Relaxed structures from a DFT study of atomic H adsorbed on Si-terminated TaSi2(10-12) precovered with 15.7 H per nm²

They can include metastable forms and reference structures, such as a clean host or a free molecule. Learned potentials proposed many of the starting structures, and made any amorphous part.

A slab (H24Si60Ta27), relaxed in rev-vdW-DF2 with the first 45 atoms held:
111
Lattice="14.3049 0 0 -4.6427 10.6756 0 0 0 22.5" pbc="T T F"
Si 10.787 1.638 6
Si 6.519 2.264 6.038
Si -0.298 5.197 6
Si 9.74 5.822 6.038
Si 2.923 8.755 6
Si -1.344 9.381 6.038
Si 13.721 0.529 6.488
Si 2.636 4.087 6.488
Si 5.857 7.646 6.488
Ta 8.317 0.564 6.88
Si 4.068 1.101 6.86
Ta 11.538 4.123 6.88
Si 7.289 4.66 6.86
Ta 0.454 7.681 6.88
Si 10.509 8.218 6.86
Ta 0.257 3.004 7.31
Ta 3.478 6.563 7.31
Ta 6.698 10.121 7.31
Ta 1.67 0.107 7.74
Ta 4.891 3.665 7.74
Ta 8.112 7.224 7.74
Si 9.069 3.049 7.759
Si -2.015 6.607 7.759
Si 1.205 10.166 7.759
Si 12.182 1.921 8.132
Si 1.098 5.48 8.132
Si 4.319 9.038 8.132
Si 6.761 2.045 8.581
Si 2.493 2.671 8.62
Si 9.981 5.604 8.581
Si 5.714 6.229 8.62
Si -1.103 9.162 8.581
Si 8.935 9.788 8.62
Si 9.695 0.936 9.069
Si -1.389 4.494 9.069
Si 1.831 8.053 9.069
Si 0.042 1.508 9.442
Si 3.263 5.067 9.442
Si 6.483 8.625 9.442
Ta 4.291 0.971 9.461
Ta 7.512 4.53 9.461
Ta 10.733 8.088 9.461
Ta 10.536 3.411 9.891
Ta -0.548 6.97 9.891
Ta 2.672 10.528 9.891
Ta 11.959 0.534 10.312
Si 5.016 3.44 10.326
Ta 0.842 4.065 10.258
Si 8.238 7.018 10.309
Ta 4.082 7.648 10.341
Si -2.802 10.582 10.32
Si 8.174 2.278 10.667
Si 11.395 5.841 10.673
Si 0.277 9.431 10.707
Si 4.95 10.203 11.144
Si 2.708 2.452 11.205
Si 12.766 3.086 11.152
Si 5.923 6.053 11.175
Si 1.767 6.592 11.225
Si 9.202 9.628 11.179
Si 5.684 1.342 11.727
Si 8.903 4.933 11.685
Si -2.176 8.483 11.656
Ta 0.288 1.433 11.951
Ta 6.81 8.525 12.036
Si 2.385 8.998 11.981
Si 10.357 1.852 12.108
Ta 3.487 4.813 12.127
Si -0.723 5.44 12.081
Ta 6.532 3.859 12.392
Ta 9.785 7.402 12.371
Ta 3.29 0.231 12.489
Ta 7.953 0.751 12.849
Si 0.974 3.847 12.843
Ta 0.04 7.934 12.849
Si 12.293 0.625 12.913
Ta 11.146 4.399 12.865
Si 4.436 8.811 13.193
H 5.168 4.79 13.337
Si 7.482 6.253 13.319
H 8.385 8.259 13.3
Si -3.719 9.971 13.336
Si 4.311 2.544 13.481
Si 8.763 3.153 13.462
Si -2.322 6.776 13.479
H 6.364 7.521 13.558
H 7.181 9.924 13.576
H 3.272 3.766 13.747
Si 13.062 2.829 13.82
H 3.019 1.457 13.868
Si 1.663 6.118 13.886
H -2.096 10.096 14.008
Si 0.566 10.272 14.124
H 4.252 10.28 14.083
H 7.312 3.767 14.154
H 10.566 7.448 14.164
H 6.729 0.181 14.265
H 8.539 1.776 14.397
H 9.848 3.894 14.418
H 11.897 5.329 14.384
H -1.226 7.509 14.424
H 0.904 8.65 14.396
Si 3.637 7.218 14.734
H -4.25 9.91 14.743
H 7.607 6.175 14.814
H 4.816 2.524 14.899
H 1.287 5.42 15.186
H 4.761 6.365 15.241
H -0.871 2.521 15.251
H 0.363 10.544 15.59
H 3.024 7.89 15.936

A slab (H24Si60Ta27), relaxed in rev-vdW-DF2 with the first 45 atoms held:
111
Lattice="14.3049 0 0 -4.6427 10.6756 0 0 0 22.5" pbc="T T F"
Si 10.787 1.638 6
Si 6.519 2.264 6.038
Si -0.298 5.197 6
Si 9.74 5.822 6.038
Si 2.923 8.755 6
Si -1.344 9.381 6.038
Si 13.721 0.529 6.488
Si 2.636 4.087 6.488
Si 5.857 7.646 6.488
Ta 8.317 0.564 6.88
Si 4.068 1.101 6.86
Ta 11.538 4.123 6.88
Si 7.289 4.66 6.86
Ta 0.454 7.681 6.88
Si 10.509 8.218 6.86
Ta 0.257 3.004 7.31
Ta 3.478 6.563 7.31
Ta 6.698 10.121 7.31
Ta 1.67 0.107 7.74
Ta 4.891 3.665 7.74
Ta 8.112 7.224 7.74
Si 9.069 3.049 7.759
Si -2.015 6.607 7.759
Si 1.205 10.166 7.759
Si 12.182 1.921 8.132
Si 1.098 5.48 8.132
Si 4.319 9.038 8.132
Si 6.761 2.045 8.581
Si 2.493 2.671 8.62
Si 9.981 5.604 8.581
Si 5.714 6.229 8.62
Si -1.103 9.162 8.581
Si 8.935 9.788 8.62
Si 9.695 0.936 9.069
Si -1.389 4.494 9.069
Si 1.831 8.053 9.069
Si 0.042 1.508 9.442
Si 3.263 5.067 9.442
Si 6.483 8.625 9.442
Ta 4.291 0.971 9.461
Ta 7.512 4.53 9.461
Ta 10.733 8.088 9.461
Ta 10.536 3.411 9.891
Ta -0.548 6.97 9.891
Ta 2.672 10.528 9.891
Ta 11.959 0.523 10.3
Si 5.011 3.444 10.323
Ta 0.836 4.064 10.27
Si 8.244 7.02 10.301
Ta 4.082 7.637 10.343
Si -2.799 10.588 10.317
Si 8.169 2.269 10.673
Si 11.41 5.838 10.671
Si 0.274 9.429 10.708
Si 4.949 10.186 11.149
Si 2.71 2.464 11.205
Si 12.749 3.076 11.173
Si 5.946 6.061 11.186
Si 1.744 6.599 11.224
Si 9.221 9.63 11.167
Si 5.688 1.343 11.726
Si 8.947 4.929 11.665
Si -2.181 8.495 11.652
Ta 0.29 1.434 11.941
Ta 6.844 8.525 12.035
Si 2.381 8.994 11.975
Si 10.361 1.831 12.126
Si -0.732 5.447 12.079
Ta 3.509 4.861 12.172
Ta 6.593 3.823 12.332
Ta 9.781 7.402 12.365
Ta 3.288 0.251 12.488
Si 12.281 0.606 12.899
Ta 7.951 0.733 12.857
Si 1.028 3.929 12.853
Ta 11.149 4.379 12.937
Ta 0.015 7.939 12.855
Si 4.434 8.726 13.163
H 5.19 4.827 13.251
Si 7.509 6.244 13.307
H 8.422 8.318 13.286
Si -3.707 9.99 13.332
Si 4.325 2.584 13.447
Si 8.754 3.145 13.465
Si -2.328 6.797 13.47
H 6.417 7.547 13.576
H 7.169 9.92 13.581
Si -1.028 2.86 13.792
H 3.373 3.869 13.824
H 3.038 1.491 13.867
Si 1.53 6.159 14.022
H -2.085 10.11 14.008
H 7.291 3.773 14.126
Si 3.821 6.657 14.12
H 4.22 10.169 14.082
Si 0.557 10.291 14.127
H 10.534 7.433 14.157
H 6.725 0.186 14.274
H 11.731 3.276 14.311
H 8.551 1.776 14.411
H 9.759 4.019 14.405
H 11.818 5.429 14.423
H -1.248 7.548 14.424
H 0.899 8.677 14.387
H -4.236 9.902 14.738
H 4.884 2.531 14.845
H 7.566 6.136 14.804
H -0.724 2.632 15.248
H 1.245 5.442 15.329
H 4.449 6.339 15.448
H 0.352 10.556 15.594

A slab (H24Si60Ta27), relaxed in rev-vdW-DF2 with the first 45 atoms held:
111
Lattice="14.3049 0 0 -4.6427 10.6756 0 0 0 22.5" pbc="T T F"
Si 10.787 1.638 6
Si 6.519 2.264 6.038
Si -0.298 5.197 6
Si 9.74 5.822 6.038
Si 2.923 8.755 6
Si -1.344 9.381 6.038
Si 13.721 0.529 6.488
Si 2.636 4.087 6.488
Si 5.857 7.646 6.488
Ta 8.317 0.564 6.88
Si 4.068 1.101 6.86
Ta 11.538 4.123 6.88
Si 7.289 4.66 6.86
Ta 0.454 7.681 6.88
Si 10.509 8.218 6.86
Ta 0.257 3.004 7.31
Ta 3.478 6.563 7.31
Ta 6.698 10.121 7.31
Ta 1.67 0.107 7.74
Ta 4.891 3.665 7.74
Ta 8.112 7.224 7.74
Si 9.069 3.049 7.759
Si -2.015 6.607 7.759
Si 1.205 10.166 7.759
Si 12.182 1.921 8.132
Si 1.098 5.48 8.132
Si 4.319 9.038 8.132
Si 6.761 2.045 8.581
Si 2.493 2.671 8.62
Si 9.981 5.604 8.581
Si 5.714 6.229 8.62
Si -1.103 9.162 8.581
Si 8.935 9.788 8.62
Si 9.695 0.936 9.069
Si -1.389 4.494 9.069
Si 1.831 8.053 9.069
Si 0.042 1.508 9.442
Si 3.263 5.067 9.442
Si 6.483 8.625 9.442
Ta 4.291 0.971 9.461
Ta 7.512 4.53 9.461
Ta 10.733 8.088 9.461
Ta 10.536 3.411 9.891
Ta -0.548 6.97 9.891
Ta 2.672 10.528 9.891
Ta 11.955 0.511 10.299
Si 5.032 3.476 10.327
Ta 0.844 4.073 10.295
Si 8.253 7.027 10.305
Si -2.801 10.612 10.31
Ta 4.085 7.618 10.395
Si 8.168 2.285 10.691
Si 11.415 5.834 10.666
Si 0.309 9.414 10.682
Si 1.671 6.621 11.139
Si 12.766 3.074 11.176
Si 5.985 6.063 11.237
Si 9.234 9.616 11.177
Si 4.921 10.152 11.197
Si 2.704 2.476 11.286
Si 5.719 1.36 11.646
Si 8.945 4.931 11.61
Si -2.229 8.501 11.662
Ta 0.26 1.429 12.047
Ta 3.505 4.974 11.999
Ta 6.866 8.6 12.003
Si 10.391 1.891 12.051
Si -0.728 5.438 12.062
Si 2.526 9.006 12.082
Ta 3.41 0.223 12.442
Ta 6.583 3.777 12.436
Ta 9.708 7.361 12.508
Si 12.185 0.487 12.924
Ta 7.996 0.822 12.91
Si 1.107 4.018 12.893
Ta 11.162 4.406 12.931
Ta 0.014 7.972 12.858
Si 3.831 7.231 13.2
H 8.326 8.5 13.313
Si 4.147 2.833 13.372
H 4.534 5.592 13.434
Si 7.268 6.323 13.42
Si -3.686 10.052 13.398
Si 8.844 3.194 13.453
Si -2.292 6.803 13.461
Si 1.013 10.3 13.492
H 5.885 8.646 13.604
H 0.792 1.226 13.777
Si -0.873 2.946 13.833
Si 1.725 6.271 13.848
Si 5.528 10.258 13.9
H 5.745 3.015 13.967
H 7.121 4.667 13.997
H 8.848 6.404 13.953
H -2.127 10.288 13.998
H 4.332 0.568 14.087
H 11.842 3.246 14.227
H 10.651 7.586 14.159
H 8.779 1.754 14.41
H 9.823 4.057 14.423
H 11.825 5.452 14.433
H -1.22 7.574 14.42
H 0.841 8.864 14.386
H 6.753 0.336 14.461
H 4.474 7.588 14.503
H 3.628 2.815 14.783
H 6.717 6.672 14.772
H -4.153 9.828 14.804
H -0.63 2.747 15.302
H 1.964 5.865 15.286
H 5.851 10.025 15.36

A slab (H25Si60Ta27), relaxed in rev-vdW-DF2 with the first 45 atoms held:
112
Lattice="14.3049 0 0 -4.6427 10.6756 0 0 0 22.5" pbc="T T F"
Si 10.787 1.638 6
Si 6.519 2.264 6.038
Si -0.298 5.197 6
Si 9.74 5.822 6.038
Si 2.923 8.755 6
Si -1.344 9.381 6.038
Si 13.721 0.529 6.488
Si 2.636 4.087 6.488
Si 5.857 7.646 6.488
Ta 8.317 0.564 6.88
Si 4.068 1.101 6.86
Ta 11.538 4.123 6.88
Si 7.289 4.66 6.86
Ta 0.454 7.681 6.88
Si 10.509 8.218 6.86
Ta 0.257 3.004 7.31
Ta 3.478 6.563 7.31
Ta 6.698 10.121 7.31
Ta 1.67 0.107 7.74
Ta 4.891 3.665 7.74
Ta 8.112 7.224 7.74
Si 9.069 3.049 7.759
Si -2.015 6.607 7.759
Si 1.205 10.166 7.759
Si 12.182 1.921 8.132
Si 1.098 5.48 8.132
Si 4.319 9.038 8.132
Si 6.761 2.045 8.581
Si 2.493 2.671 8.62
Si 9.981 5.604 8.581
Si 5.714 6.229 8.62
Si -1.103 9.162 8.581
Si 8.935 9.788 8.62
Si 9.695 0.936 9.069
Si -1.389 4.494 9.069
Si 1.831 8.053 9.069
Si 0.042 1.508 9.442
Si 3.263 5.067 9.442
Si 6.483 8.625 9.442
Ta 4.291 0.971 9.461
Ta 7.512 4.53 9.461
Ta 10.733 8.088 9.461
Ta 10.536 3.411 9.891
Ta -0.548 6.97 9.891
Ta 2.672 10.528 9.891
Ta 11.947 0.518 10.304
Si 5.05 3.486 10.336
Ta 0.866 4.071 10.295
Si 8.248 6.995 10.327
Si -2.81 10.603 10.316
Ta 4.086 7.631 10.359
Si 8.195 2.293 10.725
Si 11.395 5.842 10.658
Si 0.313 9.411 10.677
Si 12.787 3.077 11.138
Si 1.675 6.619 11.129
Si 9.223 9.61 11.176
Si 4.922 10.157 11.216
Si 2.713 2.464 11.326
Si 5.945 6.058 11.287
Si 5.735 1.351 11.631
Si -2.193 8.469 11.647
Si 8.928 4.885 11.681
Ta 0.284 1.428 12.029
Ta 3.449 4.956 12.02
Ta 6.845 8.587 12.014
Si 10.371 1.933 12.075
Si -0.723 5.444 12.061
Si 2.52 8.992 12.1
Ta 3.416 0.19 12.422
Ta 6.582 3.768 12.434
Ta 9.743 7.354 12.497
Ta 11.206 4.408 12.848
Si 12.248 0.564 12.875
Si 1.03 3.955 12.919
Ta 0.048 7.962 12.864
Ta 7.98 0.824 12.951
Si 3.863 7.253 13.101
H 8.318 8.45 13.306
Si 4.145 2.862 13.39
Si 7.272 6.319 13.438
Si -3.725 10.012 13.402
Si -2.274 6.752 13.479
Si 0.993 10.305 13.494
H 0.908 1.145 13.722
H 4.062 4.694 13.717
H 5.951 8.627 13.674
Si -1.135 2.933 13.806
Si 1.724 6.175 13.825
H 8.881 6.378 13.931
H -2.14 10.143 13.933
Si 5.686 10.261 13.852
H 5.753 3.005 13.962
Si 8.687 3.305 13.958
H 6.642 4.794 13.957
H 4.302 0.546 14.086
H 10.683 7.627 14.138
H 4.027 10.223 14.153
H 10.279 3.718 14.343
H 6.678 0.47 14.446
H 11.844 5.37 14.427
H -1.194 7.53 14.418
H 4.505 7.505 14.432
H 0.842 8.889 14.412
H 8.757 1.724 14.464
H 3.631 2.716 14.792
H 6.829 6.694 14.825
H -4.191 9.871 14.82
H -0.827 2.595 15.246
H 2.043 5.877 15.272
H 5.92 10.168 15.334
H 8.4 3.774 15.362

A slab (H25Si60Ta27), relaxed in rev-vdW-DF2 with the first 45 atoms held:
112
Lattice="14.3049 0 0 -4.6427 10.6756 0 0 0 22.5" pbc="T T F"
Si 10.787 1.638 6
Si 6.519 2.264 6.038
Si -0.298 5.197 6
Si 9.74 5.822 6.038
Si 2.923 8.755 6
Si -1.344 9.381 6.038
Si 13.721 0.529 6.488
Si 2.636 4.087 6.488
Si 5.857 7.646 6.488
Ta 8.317 0.564 6.88
Si 4.068 1.101 6.86
Ta 11.538 4.123 6.88
Si 7.289 4.66 6.86
Ta 0.454 7.681 6.88
Si 10.509 8.218 6.86
Ta 0.257 3.004 7.31
Ta 3.478 6.563 7.31
Ta 6.698 10.121 7.31
Ta 1.67 0.107 7.74
Ta 4.891 3.665 7.74
Ta 8.112 7.224 7.74
Si 9.069 3.049 7.759
Si -2.015 6.607 7.759
Si 1.205 10.166 7.759
Si 12.182 1.921 8.132
Si 1.098 5.48 8.132
Si 4.319 9.038 8.132
Si 6.761 2.045 8.581
Si 2.493 2.671 8.62
Si 9.981 5.604 8.581
Si 5.714 6.229 8.62
Si -1.103 9.162 8.581
Si 8.935 9.788 8.62
Si 9.695 0.936 9.069
Si -1.389 4.494 9.069
Si 1.831 8.053 9.069
Si 0.042 1.508 9.442
Si 3.263 5.067 9.442
Si 6.483 8.625 9.442
Ta 4.291 0.971 9.461
Ta 7.512 4.53 9.461
Ta 10.733 8.088 9.461
Ta 10.536 3.411 9.891
Ta -0.548 6.97 9.891
Ta 2.672 10.528 9.891
Ta 11.947 0.518 10.304
Si 5.051 3.485 10.337
Ta 0.866 4.072 10.295
Si 8.248 6.995 10.327
Si -2.81 10.603 10.316
Ta 4.086 7.632 10.36
Si 8.196 2.294 10.726
Si 11.394 5.842 10.659
Si 0.313 9.411 10.677
Si 12.787 3.078 11.138
Si 1.675 6.619 11.129
Si 9.224 9.61 11.175
Si 4.923 10.158 11.216
Si 2.712 2.463 11.324
Si 5.945 6.058 11.288
Si 5.735 1.35 11.632
Si -2.192 8.469 11.646
Si 8.928 4.884 11.68
Ta 0.284 1.429 12.029
Ta 3.449 4.956 12.02
Ta 6.846 8.587 12.014
Si 10.371 1.933 12.076
Si -0.723 5.444 12.062
Si 2.518 8.992 12.099
Ta 3.415 0.19 12.422
Ta 6.583 3.768 12.436
Ta 9.744 7.354 12.496
Ta 11.205 4.409 12.848
Si 12.247 0.562 12.875
Si 1.031 3.956 12.918
Ta 0.048 7.962 12.863
Ta 7.98 0.823 12.951
Si 3.861 7.253 13.1
H 8.319 8.451 13.305
Si 4.142 2.861 13.389
Si 7.276 6.321 13.437
Si -3.728 10.011 13.403
Si -2.273 6.752 13.479
Si 0.992 10.305 13.495
H 0.914 1.149 13.72
H 4.067 4.697 13.714
H 5.955 8.628 13.676
Si -1.135 2.935 13.806
Si 1.723 6.174 13.824
H 8.883 6.378 13.93
H -2.142 10.137 13.931
Si 5.684 10.26 13.851
H 5.75 3.006 13.962
Si 8.682 3.302 13.964
H 6.65 4.796 13.958
H 4.302 0.544 14.088
H 10.684 7.629 14.136
H 4.024 10.223 14.155
H 10.272 3.72 14.342
H 6.678 0.469 14.446
H 11.845 5.37 14.428
H -1.194 7.531 14.418
H 4.504 7.509 14.43
H 0.841 8.889 14.412
H 8.76 1.72 14.466
H 3.628 2.717 14.791
H 6.832 6.697 14.824
H -4.196 9.876 14.82
H -0.826 2.592 15.246
H 2.038 5.874 15.272
H 5.919 10.171 15.334
H 8.399 3.766 15.37

A slab (H25Si60Ta27), relaxed in rev-vdW-DF2 with the first 45 atoms held:
112
Lattice="14.3049 0 0 -4.6427 10.6756 0 0 0 22.5" pbc="T T F"
Si 10.787 1.638 6
Si 6.519 2.264 6.038
Si -0.298 5.197 6
Si 9.74 5.822 6.038
Si 2.923 8.755 6
Si -1.344 9.381 6.038
Si 13.721 0.529 6.488
Si 2.636 4.087 6.488
Si 5.857 7.646 6.488
Ta 8.317 0.564 6.88
Si 4.068 1.101 6.86
Ta 11.538 4.123 6.88
Si 7.289 4.66 6.86
Ta 0.454 7.681 6.88
Si 10.509 8.218 6.86
Ta 0.257 3.004 7.31
Ta 3.478 6.563 7.31
Ta 6.698 10.121 7.31
Ta 1.67 0.107 7.74
Ta 4.891 3.665 7.74
Ta 8.112 7.224 7.74
Si 9.069 3.049 7.759
Si -2.015 6.607 7.759
Si 1.205 10.166 7.759
Si 12.182 1.921 8.132
Si 1.098 5.48 8.132
Si 4.319 9.038 8.132
Si 6.761 2.045 8.581
Si 2.493 2.671 8.62
Si 9.981 5.604 8.581
Si 5.714 6.229 8.62
Si -1.103 9.162 8.581
Si 8.935 9.788 8.62
Si 9.695 0.936 9.069
Si -1.389 4.494 9.069
Si 1.831 8.053 9.069
Si 0.042 1.508 9.442
Si 3.263 5.067 9.442
Si 6.483 8.625 9.442
Ta 4.291 0.971 9.461
Ta 7.512 4.53 9.461
Ta 10.733 8.088 9.461
Ta 10.536 3.411 9.891
Ta -0.548 6.97 9.891
Ta 2.672 10.528 9.891
Ta 11.951 0.52 10.304
Si 5.043 3.48 10.34
Ta 0.859 4.068 10.298
Si 8.248 6.99 10.322
Si -2.804 10.601 10.312
Ta 4.088 7.633 10.366
Si 8.181 2.304 10.729
Si 11.408 5.836 10.661
Si 0.317 9.412 10.679
Si 1.679 6.629 11.131
Si 12.772 3.078 11.177
Si 9.223 9.61 11.169
Si 4.923 10.166 11.187
Si 2.705 2.456 11.315
Si 5.943 6.056 11.291
Si 5.724 1.345 11.633
Si -2.209 8.485 11.65
Si 8.927 4.887 11.668
Ta 0.256 1.413 12.037
Ta 3.451 4.955 12.013
Ta 6.848 8.586 11.997
Si 10.353 1.933 12.068
Si -0.729 5.447 12.068
Si 2.551 8.992 12.122
Ta 3.41 0.193 12.434
Ta 6.592 3.766 12.448
Ta 9.728 7.369 12.496
Si 12.161 0.507 12.909
Ta 7.983 0.829 12.896
Si 1.08 4.031 12.9
Ta 11.188 4.407 12.891
Ta 0.033 7.97 12.86
Si 3.904 7.253 13.118
H 8.316 8.469 13.304
Si 4.122 2.855 13.393
Si 7.287 6.332 13.425
Si -3.714 10.013 13.393
Si -2.279 6.77 13.465
Si 1.019 10.303 13.491
H 5.903 8.652 13.616
H 4.109 4.734 13.697
H 0.819 1.238 13.757
Si 1.781 6.28 13.826
Si -0.841 2.881 13.855
H 8.887 6.392 13.936
Si 5.514 10.257 13.885
H 5.722 3.01 13.96
H 6.751 4.778 13.98
H -2.144 10.218 13.971
H 4.317 0.559 14.079
Si 8.539 3.202 14.062
H 10.675 7.614 14.132
H 11.935 3.334 14.237
H 10.002 3.92 14.304
H 8.853 1.584 14.418
H 11.741 5.455 14.449
H 4.609 7.412 14.428
H -1.205 7.549 14.415
H 0.851 8.869 14.393
H 6.735 0.387 14.46
H 3.608 2.746 14.798
H 6.823 6.711 14.803
H -4.184 9.857 14.809
H -0.595 2.673 15.321
H 2.06 5.919 15.268
H 5.805 10.017 15.351
H 8.306 3.506 15.52

A slab (H25Si60Ta27), relaxed in rev-vdW-DF2 with the first 45 atoms held:
112
Lattice="14.3049 0 0 -4.6427 10.6756 0 0 0 22.5" pbc="T T F"
Si 10.787 1.638 6
Si 6.519 2.264 6.038
Si -0.298 5.197 6
Si 9.74 5.822 6.038
Si 2.923 8.755 6
Si -1.344 9.381 6.038
Si 13.721 0.529 6.488
Si 2.636 4.087 6.488
Si 5.857 7.646 6.488
Ta 8.317 0.564 6.88
Si 4.068 1.101 6.86
Ta 11.538 4.123 6.88
Si 7.289 4.66 6.86
Ta 0.454 7.681 6.88
Si 10.509 8.218 6.86
Ta 0.257 3.004 7.31
Ta 3.478 6.563 7.31
Ta 6.698 10.121 7.31
Ta 1.67 0.107 7.74
Ta 4.891 3.665 7.74
Ta 8.112 7.224 7.74
Si 9.069 3.049 7.759
Si -2.015 6.607 7.759
Si 1.205 10.166 7.759
Si 12.182 1.921 8.132
Si 1.098 5.48 8.132
Si 4.319 9.038 8.132
Si 6.761 2.045 8.581
Si 2.493 2.671 8.62
Si 9.981 5.604 8.581
Si 5.714 6.229 8.62
Si -1.103 9.162 8.581
Si 8.935 9.788 8.62
Si 9.695 0.936 9.069
Si -1.389 4.494 9.069
Si 1.831 8.053 9.069
Si 0.042 1.508 9.442
Si 3.263 5.067 9.442
Si 6.483 8.625 9.442
Ta 4.291 0.971 9.461
Ta 7.512 4.53 9.461
Ta 10.733 8.088 9.461
Ta 10.536 3.411 9.891
Ta -0.548 6.97 9.891
Ta 2.672 10.528 9.891
Ta 11.961 0.511 10.307
Si 5.043 3.458 10.341
Ta 0.857 4.077 10.287
Si 8.251 6.988 10.314
Si -2.8 10.61 10.309
Ta 4.077 7.622 10.365
Si 8.174 2.307 10.699
Si 11.408 5.836 10.652
Si 0.321 9.399 10.688
Si 12.786 3.086 11.132
Si 1.68 6.614 11.114
Si 4.929 10.138 11.17
Si 2.697 2.485 11.306
Si 5.928 6.051 11.294
Si 9.25 9.633 11.267
Si 5.723 1.315 11.723
Si 8.919 4.89 11.679
Si -2.285 8.476 11.68
Ta 0.247 1.442 12.036
Si 10.358 1.942 12.035
Ta 3.444 4.948 12.023
Ta 6.885 8.571 12.013
Si -0.717 5.453 12.093
Si 2.493 9.052 12.124
Ta 3.364 0.18 12.352
Ta 6.583 3.747 12.426
Ta 9.642 7.327 12.522
Ta 11.203 4.409 12.835
Si 12.15 0.572 12.91
Ta 8.043 0.833 12.878
Si 1.037 3.943 12.907
Ta -0.016 8.007 12.886
Si 3.798 7.294 13.114
Si 4.131 2.784 13.396
H 8.294 8.452 13.365
Si -3.496 10.202 13.443
Si 7.218 6.299 13.451
Si -2.324 6.749 13.475
H 5.92 8.641 13.615
H 4.088 4.66 13.706
H -0.839 9.574 13.681
H 0.59 1.121 13.81
Si -1.184 2.903 13.801
Si 1.708 6.211 13.784
Si 1.071 10.443 13.833
Si 5.546 10.248 13.89
H 2.713 0.478 14.037
H 5.746 3.024 13.957
Si 8.685 3.245 13.96
H 6.749 4.742 13.97
H 8.812 6.329 13.957
H 10.639 7.558 14.158
H 10.254 3.723 14.316
H 8.893 1.642 14.386
H 11.819 5.36 14.422
H -1.199 7.483 14.433
H 4.517 7.514 14.41
H 0.973 8.813 14.358
H 7.269 0.336 14.481
H 3.705 2.691 14.829
H 6.719 6.676 14.817
H -3.822 9.779 14.837
H 5.168 0.286 15.129
H -0.871 2.583 15.245
H 1.898 5.883 15.246
H 8.405 3.668 15.379
H 5.822 10.003 15.356

A slab (H24Si60Ta27), relaxed in rev-vdW-DF2 with the first 45 atoms held:
111
Lattice="14.3049 0 0 -4.6427 10.6756 0 0 0 22.5" pbc="T T F"
Si 10.787 1.638 6
Si 6.519 2.264 6.038
Si -0.298 5.197 6
Si 9.74 5.822 6.038
Si 2.923 8.755 6
Si -1.344 9.381 6.038
Si 13.721 0.529 6.488
Si 2.636 4.087 6.488
Si 5.857 7.646 6.488
Ta 8.317 0.564 6.88
Si 4.068 1.101 6.86
Ta 11.538 4.123 6.88
Si 7.289 4.66 6.86
Ta 0.454 7.681 6.88
Si 10.509 8.218 6.86
Ta 0.257 3.004 7.31
Ta 3.478 6.563 7.31
Ta 6.698 10.121 7.31
Ta 1.67 0.107 7.74
Ta 4.891 3.665 7.74
Ta 8.112 7.224 7.74
Si 9.069 3.049 7.759
Si -2.015 6.607 7.759
Si 1.205 10.166 7.759
Si 12.182 1.921 8.132
Si 1.098 5.48 8.132
Si 4.319 9.038 8.132
Si 6.761 2.045 8.581
Si 2.493 2.671 8.62
Si 9.981 5.604 8.581
Si 5.714 6.229 8.62
Si -1.103 9.162 8.581
Si 8.935 9.788 8.62
Si 9.695 0.936 9.069
Si -1.389 4.494 9.069
Si 1.831 8.053 9.069
Si 0.042 1.508 9.442
Si 3.263 5.067 9.442
Si 6.483 8.625 9.442
Ta 4.291 0.971 9.461
Ta 7.512 4.53 9.461
Ta 10.733 8.088 9.461
Ta 10.536 3.411 9.891
Ta -0.548 6.97 9.891
Ta 2.672 10.528 9.891
Ta 11.955 0.522 10.309
Si 5.045 3.481 10.34
Ta 0.865 4.07 10.295
Si 8.251 6.992 10.326
Si -2.81 10.605 10.321
Ta 4.087 7.633 10.363
Si 8.18 2.301 10.718
Si 11.4 5.842 10.658
Si 0.317 9.41 10.678
Si 12.784 3.075 11.138
Si 1.676 6.623 11.133
Si 9.225 9.615 11.187
Si 4.924 10.166 11.19
Si 2.703 2.459 11.333
Si 5.941 6.058 11.297
Si 5.728 1.345 11.633
Si 8.923 4.887 11.677
Si -2.202 8.474 11.652
Ta 0.264 1.425 12.037
Ta 3.445 4.952 12.016
Ta 6.844 8.581 12
Si 10.351 1.938 12.062
Si -0.721 5.442 12.068
Si 2.549 8.997 12.122
Ta 3.42 0.189 12.432
Ta 6.593 3.764 12.435
Ta 9.728 7.36 12.504
Ta 11.202 4.415 12.842
Si 12.167 0.548 12.921
Ta 7.995 0.849 12.9
Si 1.03 3.946 12.918
Ta 0.045 7.967 12.863
Si 3.876 7.245 13.112
H 8.307 8.457 13.309
Si 4.133 2.853 13.397
Si 7.266 6.329 13.442
Si -3.713 10.025 13.408
Si -2.277 6.752 13.477
Si 1.025 10.303 13.497
H 5.892 8.642 13.613
H 0.864 1.141 13.739
H 4.104 4.702 13.697
Si -1.166 2.906 13.808
Si 1.724 6.176 13.817
H 8.865 6.376 13.939
Si 5.524 10.259 13.883
H 5.732 3.01 13.96
Si 8.672 3.242 13.983
H 6.766 4.77 13.973
H -2.135 10.183 13.961
H 4.321 0.555 14.081
H 10.683 7.615 14.141
H 10.227 3.76 14.33
H 8.846 1.615 14.427
H 11.843 5.368 14.426
H -1.197 7.535 14.417
H 4.523 7.461 14.446
H 0.856 8.873 14.403
H 6.733 0.4 14.459
H 3.616 2.734 14.8
H 6.791 6.709 14.816
H -4.185 9.849 14.819
H -0.851 2.59 15.251
H 2.029 5.873 15.267
H 5.803 10.01 15.349
H 8.395 3.638 15.411
